Calculated properties

Within r2SCAN+rVV10 with HSE06 band edges, cubic ZnS(100) on orthorhombic Bi2TeO6(010) is found to have a valence band offset of the film with respect to the substrate of 1.72 eV and a conduction band offset of the film with respect to the substrate of 2.15 eV.

Within r2SCAN+rVV10 with HSE06 band edges, trigonal CaMg2Sb2(0001) on rhombohedral Ba3Nb2O8(0001) is found to have a valence band offset of the film with respect to the substrate of 3.95 eV and a conduction band offset of the film with respect to the substrate of -1.07 eV.